Task: estimate the harmonic transition-state theory on rev-vdW-DF2 result for the reaction Ni(CO)4* → Ni(CO)3* + CO* on Ni-terminated δ-Ni2Si(100) (axes b < a < c) precovered with 4.8 I per nm² (lateral cell area: 1.05 nm²) (remark: this method missed its lab check on clean surfaces' barriers; the saddle has no imaginary mode on a rigid slab; the layer rearranges into a higher form than its reference, and a lower one may exist; may be too fast, as any rise to the separated fragments isn't counted).
Answer: log10 of the reaction probability per collision from the gas (300 °C, if the layer doesn't block it) 0.0

Q: What does DFT-HSE06 give for a Ru interstitial in 2H-molybdenum ditelluride?
A: The distance from the Ru atom to its nearest neighbour, Mo (charge +1) is 2.59 Å, the distance from the Ru atom to its nearest neighbour, Te (charge 0) is 2.59 Å, the distance from the Ru atom to its nearest neighbour, Mo (charge -1) is 2.41 Å and the distance from the Ru atom to its nearest neighbour, Mo (charge -2) is 2.38 Å.

Q: What does DFT-r2SCAN give for an O atom (bonded to 3 Ga; 2.68 Å from the defect) at an O vacancy holding two H (charge +2; as one H on metal and a hydroxyl; the missing O was bonded to 3 Ga; nearest metals Ga at 1.9 Å, Ga at 2.3 Å, Ga at 2.5 Å, Ga at 2.7 Å and Ga at 2.9 Å) in amorphous Ga2O3 (remark: not checked against measurements; a learned potential made the glass; without the cell's charged background, about 0.2 eV higher per unit of positive charge; with the core hole its sign may differ)?
A: The initial-state O 1s binding-energy shift (relative to its element's mean in the defect-free film) is 0.69 eV and the initial-state O 1s binding-energy shift (relative to the same atom without the defect) is 0.24 eV.

Task: estimate the one-shot HSE06 on r2SCAN+rVV10 orbitals and geometries result for a free-standing HfO2 slab (parent phase: monoclinic P21/c, orientation: (001), cation layers: 6) (2×1 cell with bare faces: 2 Sm substituted for Hf, 1 V_O, 53 Å² cell, dopant layer = 2nd cation layer from the surface) (remark: not checked against measurements; includes a move of the O vacancy to the surface).
Answer: solution energy (taking up bixbyite Sm2O3 and giving off monoclinic HfO2) 0.399 eV per Sm

Task: estimate the collision-limit rate theory on PW6B95-D3(BJ)//ωB97X-D3(BJ) result for the gas-phase formation of Sc(PH2)Cl2 and HCl from ScCl3 and PH3 by protonolysis (remark: the same calculation in ωB97M-V missed its lab check on rates; no saddle was found, and the real rate may be far lower).
Answer: log10 of an upper bound on the rate constant in cm³ molecule⁻¹ s⁻¹ (100 °C, high-pressure limit) -30.2, log10 of an upper bound on the rate constant in cm³ molecule⁻¹ s⁻¹ (200 °C, high-pressure limit) -25.5, log10 of an upper bound on the rate constant in cm³ molecule⁻¹ s⁻¹ (300 °C, high-pressure limit) -22.4 and log10 of an upper bound on the rate constant in cm³ molecule⁻¹ s⁻¹ (400 °C, high-pressure limit) -20.3

Task: estimate the dielectric-dependent r2SCAN hybrid on r2SCAN geometries result for Ge_As at the Ga-core Lomer edge dislocation in gallium arsenide [F-43m, #216] (Burgers vector 1/2⟨110⟩, line along ⟨110⟩, glide plane (001), core structure: 5/7 ring, one defect per 16.0 Å of line) (remark: the same calculation in r2SCAN missed its lab check in Si; may be much too strong, as the cell's other dislocations add to the shear; includes the potential of a charged line, which depends on the cell; the crystal between the cell's cores is strongly sheared).
Answer: binding energy to the dislocation (positive if they attract, charge -1) 0.27 eV

Q: What does DFT-r2SCAN give for H interstitial near the nitrided SiO2/4H-SiC interface on the polar faces (4.7 Å into the 4H-SiC from interface 2, the C face, (000-1), of 4H-SiC against nitrided SiO2, bonded to 1 C at charge +1, bonded to 4 Si at charge -1) (remark: one site in one model; its depth differs with its charge; the same calculation in HSE06 missed its lab check)?
A: The transition level above valence band of 4H-SiC (+1/-1) is 1.40 eV.

Task: estimate the transition-state theory with Eckart tunneling on PBE0-D3(BJ)//ωB97X-D3(BJ) result for the gas-phase abstraction Ru(cymene)(chd) + CH3 → Ru(cyclo[CH2CHCHCHCHCH])(cymene) + CH4 (chd: 1,3-cyclohexadiene, cymene: p-cymene) (remark: not checked against measurements).
Answer: log10 of the rate constant in cm³ molecule⁻¹ s⁻¹ (100 °C, high-pressure limit) -15.8, log10 of the rate constant in cm³ molecule⁻¹ s⁻¹ (200 °C, high-pressure limit) -15.4, log10 of the rate constant in cm³ molecule⁻¹ s⁻¹ (300 °C, high-pressure limit) -15.1 and log10 of the rate constant in cm³ molecule⁻¹ s⁻¹ (400 °C, high-pressure limit) -14.8

Task: estimate the HSE06 on r2SCAN geometries result for an O atom (bonded to 3 Ga; 2.25 Å from the defect) at an O vacancy (charge 0; the missing O was bonded to 3 Ga; nearest metals Ga at 1.6 Å, Ga at 1.7 Å, Ga at 2.3 Å, Ga at 3.2 Å and Ga at 3.3 Å) in amorphous gallium-zinc oxide (5:1 Ga:Zn) (remark: such values missed their lab check; a learned potential made the glass; includes a lasting rearrangement of the glass; the sign means little, as η is near 1).
Answer: quadrupole coupling C_Q of ¹⁷O 5.55 MHz

Task: estimate the rev-vdW-DF2 result for an ordered monolayer of the alcohol C10H5F17O (R-OH → RO* + ½ H2, R = 1H,1H,2H,2H-perfluorodecyl) on bare Cu(100) surface (2.25 molecules per square nanometre, with 1 in the computational cell) (remark: not checked against measurements).
Answer: reaction energy per molecule (from the uncoated surface and the gas, negative if favourable) -1.04 eV, reaction energy per area (from the uncoated surface and the gas, negative if favourable) -2.3 eV/nm² and work function of the uncoated surface 4.81 eV

Q: What does r2SCAN+rVV10 give for a 4-atom Cu cluster on TiN(111) terminated by a complete NH layer at the positions of the next N layer (remark: an idealized termination; this method missed its lab check; reactions weren't searched for, so a lower one may exist)?
A: The energy of a form that breaks surface bonds, relative to the lowest intact form is -0.95 eV.

Q: What does ωB97M-V/SMD//B3LYP-D4 give for the wet chemical oxidation of the In-P bond in InP (cluster model In(OH)2(H2O)-PH2) by aqueous H2O2 (extra explicit H2O: 3, etchant: 1 mol/L, reaction type: multistep oxidation) (remark: this method missed its lab check; includes the metal's uptake of water; the metal may hold too few waters)?
A: The electronic energy of the first intermediate relative to the separated reactants (with the bond whole and no new group other than water on the metal after the oxidant has split) is -399.6 kJ/mol, the electronic energy of the second transition state relative to the separated reactants (In-O forms) is -382.2 kJ/mol, the electronic energy of the second intermediate relative to the separated reactants (with the bond whole and a new group other than water on the metal after the oxidant has split) is -399.4 kJ/mol and the electronic energy of the third transition state relative to the separated reactants (In-O forms and 2 H transfers) is -345.4 kJ/mol.

Q: What does DFT-HSE06 give for Rh on Si's site in ZrSiO4 [I41/amd] (remark: less sure for a partly filled d or f shell; the host's gap may be too narrow)?
A: The transition level above valence band (-1/-2) is 4.06 eV and the transition level below conduction band (-1/-2) is 2.40 eV.

Q: What does PBEsol on rescaled r2SCAN geometries give for (0001) cleavage through a layer of substitutional Cu on Ru sites in ruthenium [P63/mmc, #194] (Cu coverage of the plane 15.79 atoms nm⁻² or 1 per primitive 1×1 cell, no net cell charge, cleavage through a 2.13 Å interlayer gap) (remark: not checked against measurements)?
A: The relaxed work of separation (both faces together) is 4.10 J/m².

Task: estimate the RPBE//rev-vdW-DF2 result for SiH4 adsorbed on Si-terminated tetragonal MoSi2(112) precovered with 4.0 PF3 per nm² (1.24 nm² cell) (remark: the same calculation in rev-vdW-DF2 missed its lab check on clean surfaces; the surface itself rearranges; the layer rearranges into a lower form than its reference; an adsorbed state may be short-lived; the layer has a lower arrangement that the search missed; the search may have missed a lower arrangement of the layer).
Answer: adsorption energy (negative if bound) 0.10 eV and change in adsorption energy from the clean surface (positive if weaker) -0.01 eV

Task: estimate the HSE06-D3(BJ)//r2SCAN+rVV10 result for the reaction Sn(OCH3)3* + F* → Sn vacancy + SnF(OCH3)3(g) at a top Sn atom (originally bonded to 5 O and 1 F) on surface-fluorinated rutile-type SnO2(110) with an areal F density of 9.3 nm⁻² (A = 1.29 nm² per surface cell) (remark: not checked against measurements; a state may be metastable; sensitive to the slab's thickness; the last uptake includes an O atom's return to its site).
Answer: desorption energy of the etch product 3.31 eV